HSE06 hybrid DFT run on BaSrPb (space group P4/nmm), same cell size and shape as BaCaPb finished: elastic constant C33 = 56.57 GPa, elastic constant C44 = 11.82 GPa, Poisson's ratio (Hill average) = 0.289, longitudinal speed of sound in a polycrystal = 2.940 km/s, transverse speed of sound in a polycrystal = 1.601 km/s, elastic Debye temperature = 155.3 K
HSE12s run on Fe7Ni5 (space group Pmm2) finished: net moment = 2.21 μB/atom
GAM run on Cu8Co (space group I4/mmm) finished: net moment = 0.19 μB/atom
r2SCAN-L run on BeAg2SnSe4 (space group I-4) (remark: doubtful: it includes the strain energy of another functional's geometry) finished: energy of formation = -0.42 eV/atom